Simulation summary

* Ba$_{3}$SiO$_{5}$ [I4/mcm, #140], point defect $\mathrm{S_{O}}$ (next to 1 Si), 1/20 substitution: DFT-LDA calculated largest eigenvalue gap in the neighborhood of the Fermi level 3.472 eV, calculated HOMO-LUMO energy gap ΔE$_{HL}$ 3.472 eV